r2SCAN+rVV10 gives the reaction PH2C(CH3)3(g) → PH2* + C(CH3)3* (dissociative adsorption) at the two atoms of one dimer (bare Si and bare Si) on otherwise Cl-terminated Si(001)-(2×1) (slab model with a 2.36 nm² lateral cell) a ΔE_ZPE of adsorption, prior to reaction of 0.05 eV and a zero-point energy correction to the reaction energy from the separated reactants to the product of 0.01 eV. PBEsol gives a single Co adatom on the Rh(110) surface (remark: the same calculation in r2SCAN+rVV10 missed its lab check on barriers) a lowest-barrier direction's hop activation energy of 0.475 eV, an activation energy for adatom hopping in the second easiest direction of 1.456 eV and an activation barrier for atomic exchange between the adatom and the surface layer of 0.841 eV. rev-vdW-DF2 gives TaCl₅ adsorbed on Al-terminated Al₃Ta(110) precovered with 7.2 Cl per nm² (slab area 1.4 × 10⁻¹⁴ cm² per cell) (remark: the surface itself rearranges; the layer rearranges into a lower form than its reference; may include a further rebuilding of the surface) a net QTAIM charge on the adsorbate of -0.31 e, a ΔWF on adsorption of -0.02 eV and a highest harmonic wavenumber of the adsorbate of 397 1/cm. DD-PBE0 on HSE06 geometries gives the (Hf_Y + Hᵢ) complex in cubic Y₂O₃ in No. 206 (charge +1, spin 1/2, on the Y site with 6 O at a mean 2.28 Å, about C1 symmetry, nucleus: O with 4 Y at 2.27 to 2.33 Å and 1 H at 2.38 Å, 2.38 Å from the atom with the most spin) (remark: this charge is never the stable one) an isotropic part of the ¹⁷O hyperfine tensor of -23.4 MHz, an A_dip(¹⁷O) (A∥ = A_iso + 2A_dip) of -15.2 MHz, a ¹⁷O quadrupolar coupling constant CQ of -1.36 MHz and a spin density integrated over the atom's Voronoi cell of 0.088 electrons.